Calculated properties

formula, symmetry, system, method, result
Ba2MgB2O6, R-3m, "Cd on the B site, 1 in every 8 substituted", r2SCAN, calculated largest E_g near the Fermi energy 4.018 eV; calculated electronic gap between occupied and empty levels 0.000 eV
intermetallic CuInSn(101) surface, P42/mmc, film thickness 7.3 Å, r2SCAN+SOC, work function φ 4.24 eV